Simulation summary

crystal  symmetry  system  method  remark  result
VTaO4  I-4m2  ε_biax = -3% in the (110) plane  MACE-MPA-0 (machine-learned potential)  -  E_strained − E_unstrained 12.70 meV atom⁻¹; average in-plane stress (tensile positive) -5.285 GPa
Si5CGe4  I-4m2  (001) plane strained biaxially by +2%, remaining dimensions unchanged  GGA-PBE  -  E_strained − E_unstrained 9.153 meV atom⁻¹; average in-plane stress (tensile positive) 3.716 GPa
Mg3FeB8  Cmmm  ε_biax = +0.5% in the (001) plane  r²SCAN  doubtful  E_strained − E_unstrained 0.526 meV atom⁻¹; average in-plane stress (tensile positive) 2.022 GPa
TaMoIn6  P4/mmm  +1.5% biaxial strain in the (100) plane, other dimensions held  SevenNet-l3i5 (machine-learned potential)  -  E_strained − E_unstrained 5.890 meV atom⁻¹; average in-plane stress (tensile positive) 2.870 GPa
ordered In0.4Ga0.2Al0.4Sb  Cm  ε_biax = -1.5% in the (001) plane  vdW-DF2  -  E_strained − E_unstrained 3.301 meV atom⁻¹; average in-plane stress (tensile positive) -0.994 GPa
ordered Mg0.5Zn0.5HfO3  R3  ε_biax = -1.6% in the (0001) plane  PET-OMAD-S (machine-learned potential)  -  E_strained − E_unstrained 6.966 meV atom⁻¹; average in-plane stress (tensile positive) -6.144 GPa
ordered SnS0.5Se1.5  P-3m1  ε_[1-100] = -1%, uniaxial  MACE-MPA-0+D3(BJ) (machine-learned potential)  -  E_strained − E_unstrained 0.660 meV atom⁻¹; tension-positive uniaxial stress -0.852 GPa
In2Si2O7  C2/m  -2% biaxial strain in the (001) plane  PET-MAD-S 1.6 (machine-learned potential)  -  E_strained − E_unstrained 6.621 meV atom⁻¹; average in-plane stress (tensile positive) -4.520 GPa
ordered InSe0.75S0.25  Pm-3m  under uniaxial strain of +3% in the [111] direction, other dimensions fixed  PET-OMat-S (machine-learned potential)  -  E_strained − E_unstrained 4.601 meV atom⁻¹; tension-positive uniaxial stress 1.898 GPa
InGa4As2Sb3  I-4m2  +0.8% biaxial strain in the (001) plane  PET-OMAD-S+D3(BJ) (machine-learned potential)  -  E_strained − E_unstrained 0.737 meV atom⁻¹; average in-plane stress (tensile positive) 0.554 GPa
ordered CdSe0.5Te0.5  R3m  ε_biax = -1.2% in the (0001) plane  GGA-PBEsol  -  E_strained − E_unstrained 2.445 meV atom⁻¹; average in-plane stress (tensile positive) -0.946 GPa
ordered Sn0.25Ge0.625Si0.125  R3m  ε_biax = -3% in the (0001) plane  MACE-MPA-0 (machine-learned potential)  -  E_strained − E_unstrained 15.27 meV atom⁻¹; average in-plane stress (tensile positive) -3.244 GPa
titanium orthosilicate  I41md  ε_biax = -1.5% in the (100) plane  rigid-ion Morse (force field)  -  E_strained − E_unstrained 7.824 meV atom⁻¹; average in-plane stress (tensile positive) -9.112 GPa
GeSb2Te4  -  sheet, +1.5% biaxial strain in its plane  MS2  -  E_strained − E_unstrained 3.148 meV atom⁻¹; mean in-plane stress (σxx + σyy)/2 (negative in compression) 1.683 N/m
In2Al2PBi3  Pmm2  ε_biax = +2.4% in the (010) plane  GGA-PBEsol  -  E_strained − E_unstrained 8.601 meV atom⁻¹; average in-plane stress (tensile positive) 1.822 GPa
BaSrZrSnO6  F-43m  +1.6% biaxial strain in the (001) plane  rigid-ion Morse (force field)  -  E_strained − E_unstrained 7.578 meV atom⁻¹; average in-plane stress (tensile positive) 5.166 GPa
A15 niobium-germanium  -  ε_biax = -2% in the (110) plane  PET-OMat-S (machine-learned potential)  -  E_strained − E_unstrained 11.72 meV atom⁻¹; average in-plane stress (tensile positive) -5.712 GPa
ordered Mg0.25Zn0.75O  P3m1  (0001) plane strained biaxially by -3.6%, remaining dimensions unchanged  rigid-ion Morse (force field)  -  E_strained − E_unstrained 35.10 meV atom⁻¹; average in-plane stress (tensile positive) -14.49 GPa
W2MoO9  Cmmm  +1.5% biaxial strain in the (001) plane  PET-OMAD-S (machine-learned potential)  -  E_strained − E_unstrained 9.024 meV atom⁻¹; average in-plane stress (tensile positive) 6.267 GPa
sodium niobium oxide  R3m  (0001) plane strained biaxially by +1.5%, remaining dimensions unchanged  r²SCAN  -  E_strained − E_unstrained 6.079 meV atom⁻¹; average in-plane stress (tensile positive) 4.961 GPa
Ga3P2As  Imm2  ε_[001] = +2.4%, uniaxial  GFN1-xTB (tight binding)  -  E_strained − E_unstrained 2.828 meV atom⁻¹; tension-positive uniaxial stress 1.681 GPa
Sr2TiSnO6  I4/m  ε_[001] = +1.5%, uniaxial  rigid-ion Morse (force field)  doubtful  E_strained − E_unstrained 1.661 meV atom⁻¹; tension-positive uniaxial stress 2.697 GPa
InSbTe3  -  sheet, +2% uniaxial strain along a shortest lattice vector, other dimensions held  PET-MAD-S 1.6 (machine-learned potential)  -  E_strained − E_unstrained -0.261 meV atom⁻¹; uniaxial membrane stress (negative in compression) 0.116 N/m
Ag3Cu3Sn2  Pmm2  [010], [100] shear strain component = +2.25%  PET-OMAD-S (machine-learned potential)  -  E_strained − E_unstrained 0.727 meV atom⁻¹; shear component of the stress tensor 0.749 GPa